DFT results

Formula, Space group, Case, Method, Result, experiment
cubic diamond (C), -, "(111) surface, slab thickness 4.1 Å, H-passivated", PBE0@PBE, calculated band gap 4.52 eV, "bulk C (diamond, Fd-3m): band gap 5.47 eV (300 K)"
HfZr2TiN4, Pmm2, "neutral N vacancy (site 1 of 4), 32-atom cell", DFT-PBEsol, density of states within about 0.4 eV of the Fermi level 0.368 states/eV per atom, -
1T-Li2MnO2, -, "(0001) surface, film thickness 20.9 Å", PW91, largest spin moment on one atom 4.520 μB, -
ordered Cs0.5Rb0.5O, "Imm2, no. 44", -, DFT-PBE, mean electron mass 0.60 electron masses, -
ordered Ge0.625Si0.375, "Cm, no. 8", -, GFN1-xTB (tight binding), calculated gap between filled and empty levels 0.122 eV, -
LaCuOSe, "P4/nmm, no. 129", "(100) surface, film thickness 8.1 Å", DFT-PBE, mean distance to the nearest neighbour 2.348 Å; distance between the film's outermost nuclei 6.274 Å; shortest distance between two atoms 2.262 Å, -
rock-salt NaCl, "Fm-3m, no. 225", "(110) surface, film thickness 21.8 Å", DFT-PBE, ionization potential 6.24 eV, NaCl (Fm-3m): ionisation energy 8.54 eV (photoelectric threshold)
LiAg2Ga, "Fm-3m, no. 225", -, DFT-PBEsol, lattice constant a 6.252 Å; density 7.949 g/cm³; mean distance to the nearest neighbour 2.707 Å; shortest distance between two atoms 2.707 Å, -